DFT results

PBE+D3 predicts that a 2D form of BiSbS3 [C2/m] (2L) has an electron affinity χ of 4.82 eV.

DFT (PBEsol) predicts that the (0001) surface of alpha-Ga2O3 [R-3c] (6.7 Å film) has an electron affinity χ of 4.09 eV. Experiment gives Ga2O3 (β) an electron affinity of 4 eV (bulk).

DFT (PBE) predicts that a (110) surface slab of ScInN2 (t_film ≈ 9 Å, surface ∥ parent {100}_cubic, outermost Sc → Al) has a calculated band gap E_g of 0.21 eV.

rVV10 gives a sheet of SnGeSe4 [C2/m] (1 layer) an electron affinity χ of 5.65 eV.

DFT-LDA predicts that neutral B on the As site in cristobalite-type boron arsenate [I-4] (periodic cell with 30 atoms) has a net magnetic moment of the simulation cell (spin only) of 2 Bohr magnetons and a largest on-site spin moment of 0.415 Bohr magnetons.

HSE06 hybrid DFT predicts that N-site C (site 4 of 8) in In3Ga4AlN8 [Pm] (12.5% C doping) (remark: doubtful) has a net magnetic moment of the simulation cell (spin only) of 0.329 Bohr magnetons and a largest on-site spin moment of 0.100 Bohr magnetons.

r2SCAN+D3(BJ) predicts that a 2D form of CuSnO2 [P4mm] (2L) (remark: doubtful) has an E_vac − E_F of 5.21 eV.

rev-vdW-DF2 predicts that a neutral Mo-on-Ti antisite in TiMoSeTe3 [P3m1] (24-atom cell) has a net magnetic moment of the simulation cell (spin only) of 1.985 Bohr magnetons and a largest on-site spin moment of 0.822 Bohr magnetons.

DFT (PBE) gives a sheet of Mo2S2SeTe [Pm] (2 layers) a hole effective mass m_h* harmonically averaged over directions of 1.995 m_0.

DFT (PBE) gives a neutral B vacancy in Zn3BN3 [P4/mmm] (28-atom cell) a mean outward relaxation of the nearest neighbours around the defect of 0.360 Å and a maximum host-atom displacement Δr_max of 0.360 Å.

DFT (PBE) predicts that N substituting for O (site 3 of 4) in YLuSi2O7 [C2] (14.3% N) has a net magnetic moment of the simulation cell (spin only) of 1 Bohr magnetons and a largest on-site spin moment of 0.490 Bohr magnetons.

DFT (PBE) gives a 2D form of HfTiS2Se2 [Pm] (layer number N = 1) (remark: doubtful) a density of states within about 0.2 eV of the Fermi energy of 0.122 states/eV per atom.

r2SCAN meta-GGA predicts that Zn6S5Se [P3m1] has a calculated widest gap in the density of states around E_F of 2.247 eV and a calculated electronic gap between occupied and empty levels of 2.247 eV.

DFT (PBEsol) gives N-site O in Ga4NPAs2 [I-4] (1/4 substitution) a ΔE_sub of -1.37 eV.

DFT (PBEsol) predicts that InGa2P3 [Imm2] has an average volume per atom of 21.7 Å³ per atom.

SevenNet-l3i5 (machine-learned potential) gives Pt12Pd2Au [C2/m] a ΔE_f of -0.01 eV/atom.